Calculated properties

Ga₄N₃P (space group P3m1), neutral N vacancy (VN) (site 2 of 3), periodic cell with 32 atoms; DFT-PBE; average outward displacement of the defect's nearest neighbors: -0.061 angstrom; largest displacement magnitude among host-lattice atoms: 0.224 angstrom
LiSbS2 (space group C2/c), neutral S vacancy, 32-atom cell; DFT-PBEsol; average outward displacement of the defect's nearest neighbors: 0.029 angstrom; largest displacement magnitude among host-lattice atoms: 0.419 angstrom
InGa3Se3S (space group P3m1), neutral Ga vacancy (next to 1 Ga and 3 Se), 32-atom cell; PBE+D3(BJ); average outward displacement of the defect's nearest neighbors: -0.290 angstrom; largest displacement magnitude among host-lattice atoms: 1.368 angstrom
beta-MoSi₂, neutral Mo vacancy (VMo), periodic cell with 27 atoms; DFT-r2SCAN; average outward displacement of the defect's nearest neighbors: -0.050 angstrom; largest displacement magnitude among host-lattice atoms: 0.112 angstrom
TiMoS₄ (space group P-6m2), neutral S on the Ti site (STi), periodic cell with 24 atoms; rev-vdW-DF2; average outward displacement of the defect's nearest neighbors: -0.044 angstrom; largest displacement magnitude among host-lattice atoms: 0.449 angstrom
GeSi11 (space group Pmm2), neutral Si vacancy (site 5 of 7), 24-atom cell; DFT-r2SCAN; average outward displacement of the defect's nearest neighbors: -0.112 angstrom; largest displacement magnitude among host-lattice atoms: 0.319 angstrom
ZrSnS₄ (space group Pc), neutral S on the Sn site (SSn), periodic cell with 24 atoms; DFT-r2SCAN; average outward displacement of the defect's nearest neighbors: 0.012 angstrom; largest displacement magnitude among host-lattice atoms: 0.322 angstrom
Ge₂SiN₄ (space group R3m), neutral N vacancy (VN) (site 3 of 4), periodic cell with 28 atoms; DFT-PBEsol; average outward displacement of the defect's nearest neighbors: -0.033 angstrom; largest displacement magnitude among host-lattice atoms: 0.172 angstrom